HKNaP [P3m1]; r²SCAN+D3(BJ)-ATM; formation enthalpy: -0.44 eV per atom
Bi$_4$Ti(001) [C2/c], film 6.8 angstroms in thickness; DFT-PBEsol (remark: doubtful: the cells may differ in a second way, such as a distortion that only some of them made, so their differences needn't come from the stated change); surface energy: 0.33 J/m^2
Se$_3$Sn$_3$Te [P2$_1$/m]; optB86b-vdW (remark: doubtful: it includes the strain energy of another functional's geometry); formation enthalpy: -0.31 eV per atom
O$_4$Sr$_2$Ta(100) [I4/mmm], film 4.0 angstroms in thickness; DFT-PBEsol; electronic density of states near the Fermi level (within about 0.2 eV): 0.401 states/eV per atom
TiZn$_3$Zr$_2$ [P4/mmm]; PET-MAD-S 1.6 (machine-learned potential) (remark: without LO-TO splitting); highest-frequency Γ mode without LO–TO splitting: 217 cm⁻¹
AgAs$_2$In$_3$Te$_2$ [P$\bar{4}$m2]; hybrid DFT (HSE06); calculated max. energy gap near E$_F$: 0.526 eV; calculated highest occupied to lowest unoccupied eigenvalue gap: 0.526 eV
C$_7$GeSiSn [Cm]; rMS-RPBEl (remark: doubtful: it includes the strain energy of another functional's geometry); formation enthalpy: 0.72 eV per atom
Mn$_7$N$_2$Pd [P4/mmm], S replacing N, 1/8 substitution; DFT-PBEsol (remark: doubtful); electronic density of states near the Fermi level (within about 0.4 eV): 0.935 states/eV per atom; spin polarization near the Fermi level: -19.22 %; cell spin magnetic moment: 25.81 μ_B; maximum local spin moment: 2.977 μ_B